Simulation summary

Within HSE06, the (102) facet of warwickite MgGaO4B (terminated by MgGa over MgGaO8, from the bulk band edges) is found to have an E_vac − E_VBM of 7.92 eV.
A neutral Pb vacancy in Pb2O3 (P21/c) (site 4e at 0.39 0.74 0.85, Pb-rich) was studied in r2SCAN, where its variation of the total magnetic moment equals 0.0 Bohr magnetons.
Within HSE06, the (10-2) facet of lanthanum niobium oxide (LaNb3O9) (#11) (terminated by 2 O over 2 O and LaO, from the bulk band edges) is found to have a conduction band minimum below the vacuum level of 4.38 eV.
The (100) facet of C4H14F2N2O10P2U2 (#2) (terminated by O over a half layer of F and H, from the bulk band edges) was studied in r²SCAN+rVV10, where its conduction band minimum below the vacuum level equals 5.04 eV.
Within r2SCAN, the (001) surface of Bi2MnS4 (C2/m) (ending in S over Bi, from the bulk band edges) is found to have an E_vac − E_VBM of 4.82 eV.
Within r²SCAN with HSE06 band edges, an Al_Hf center in HfBaSi3O9 (#188) (remark: further charges may be stable) is found to have a 300 K emission peak width (FWHM) for capture of a CBM electron by the 0 charge state of 0.82 eV.
Within HSE06, the (10-11) facet of barium magnesium platinum oxide (Ba3MgPtO6) (#167) (terminated by Ba over O, from the bulk band edges) is found to have a conduction band minimum below the vacuum level of 0.15 eV.
Within r²SCAN+rVV10, a random alloy of GaTe0.636S0.364 (P63/mmc) is found to have an alloy mixing energy E_mix of 31.9 meV/atom, an interaction parameter Ω of 0.276 eV per shared site, a ρ_calc of 4.90 g/cm³ and a deviation from Vegard's law, (V − V_Vegard)/V_Vegard of 2.0 %.
Within HSE06, the (10-1) facet of M'-yttrium orthotantalate (terminated by O over O and YTa, from the bulk band edges) is found to have an E_vac − E_VBM of 8.08 eV.
A F_S center in orthorhombic bismuth sulphide (Wyckoff 4c, x = 0.21, y = 0.25, z = 0.31, in the chemical potential limit that most favors the defect) was studied in r²SCAN+rVV10 with HSE06 band edges (remark: further charges may be stable), where its formation energy at the VBM for charge state +1 equals -0.99 eV and its formation energy at the VBM for charge state -1 equals 2.81 eV.
A S_Cd center in mercury cadmium sulfide (HgCdS2) (#33) (at the defect's most favorable μ limit) was studied in r²SCAN+rVV10 with HSE06 band edges (remark: further charges may be stable), where its formation energy with the Fermi level at midgap equals 1.70 eV.
A Cl_S center in potassium copper sulfide (KCuS) (#62) (at the defect's most favorable μ limit) was studied in r²SCAN+rVV10 with HSE06 band edges, where its formation energy with the Fermi level at midgap equals 2.52 eV.
Within r²SCAN with HSE06 band edges, a V_Si center in thortveitite-type lutetium disilicate is found to have a (2+/3+) charge transition level above the VBM of 1.27 eV, a (2+/3+) charge transition level below the CBM of 5.26 eV, a (1+/2+) charge transition level above the VBM of 1.31 eV, a (1+/2+) charge transition level below the CBM of 5.23 eV, a (0/1+) charge transition level above the VBM of 2.31 eV and a (0/1+) charge transition level below the CBM of 4.23 eV.
Within HSE06, the (001) facet of BeSiP2 (#122) (terminated by a half layer of P over BeSi, from the bulk band edges) is found to have a conduction band minimum below the vacuum level of 4.48 eV.
Er on Sm's site in Sm(IO3)3 (P21/c) was studied in r²SCAN with HSE06 band edges, where its ZPL for capture of a valence-band hole (initial charge state -2) equals 3.18 eV, its relaxation energy for hole capture in charge state -2 equals 0.95 eV, its average phonon energy for hole capture in charge state -2 equals 53 meV, its lower bound to the Huang-Rhys S factor for hole capture at a centre in charge state -2 equals 17.8, its classical hole capture barrier (q = -2) equals 1.32 eV and its peak emission energy Eem for hole capture at charge -2 (if radiative) equals 2.23 eV.
The (001) surface of CrRu6Al5 (Cmmm) (ending in 3 Ru over CrAl2 and, on the other side, ending in 3 Al over 3 Ru) was studied in r2SCAN, where its surface energy γ̄ (mean of top and bottom surfaces) equals 2.83 J m-2 and its mean direction-averaged surface stress (tensile positive) equals 0.7 N/m.
The (130) facet of lanthanum cobalt phosphide (LaCo5P3) (#63) (terminated by P (out of Co2P) over a half layer of La, 2 Co, 2 Co (out of Co2P) and 2 P) was studied in r2SCAN, where its surface energy equals 1.73 J m-2.
Within r2SCAN, the (11-20) facet of La10Si8O3 (#191) (terminated by 2 La over La2O2 and, on the other side, terminated by Si over 2 Si) is found to have a surface energy γ̄ (mean of top and bottom surfaces) of 1.17 J m-2 and a mean direction-averaged surface stress (tensile positive) of 1.5 N/m.
Within r2SCAN, a random alloy of ScV0.25P0.75O4 (#141) is found to have an alloy mixing energy E_mix of 4.1 meV/atom, an interaction parameter Ω of 0.132 eV per shared site, a ρ_calc of 3.72 g/cm³ and a deviation from Vegard's law, (V − V_Vegard)/V_Vegard of 0.0 %.
Within HSE06, the (Si_Ga + Zr_Ga) complex in monoclinic gallium sesquioxide is found to have a binding energy of the complex for Fermi level at the host's own trapped hole's level (energy released on pairing) of -0.22 eV, a binding energy of the complex for EF at midgap (energy released on pairing) of -0.22 eV, a binding energy of the complex for EF at the CBM (energy released on pairing) of -0.22 eV and a binding energy of the complex for neutral defects (energy released on pairing) of -0.22 eV.
LiNH3I (#36) was studied in r²SCAN+rVV10, where its energy per unit area required to peel a layer from the bulk equals 18.4 meV Å⁻², its exfoliation energy equals 41 meV/atom, its monolayer ionization energy equals 5.43 eV and its electron affinity of an isolated layer equals 0.90 eV.
A Mo_Ti center in lead zirconate titanate 50/50 (Pb2ZrTiO6) (#160) was studied in DD-RSH-CAM, where its (1+/2+) charge transition level above the VBM equals 2.20 eV, its (1+/2+) charge transition level below the CBM equals 2.16 eV, its (0/1+) charge transition level above the VBM equals 2.57 eV, its (0/1+) charge transition level below the CBM equals 1.78 eV, its (1-/0) charge transition level above the VBM equals 2.73 eV and its (1-/0) charge transition level below the CBM equals 1.63 eV.
The (10-11) surface of 14H-SiC (P3m1) (ending in Si (out of Si2C2) over SiC (out of Si3C3), C (out of SiC), Si (out of SiC), Si2C2 (out of Si3C3) and Si2C2) was studied in r2SCAN, where its work function Φ equals 4.81 eV. Measurements on SiC (phase not stated) find a work function of 3.5 eV (apparent (Richardson) work function, thermionic emission).
Within r2SCAN, the (111) surface of C15 CaPt2 (Fd-3m) (ending in half a plane of Pt over Ca) is found to have a surface energy of 1.40 J m-2.